Formula; Symmetry; System; Method; Remark; Relative energy ΔE (β-Sn structure = 0) [meV/atom]
bct Sn; I4/mmm; started as I4/mmm; GFN1-xTB (tight binding); doubtful: it relaxed to a cell whose proportions differ from the given one's by over 8%; -495.4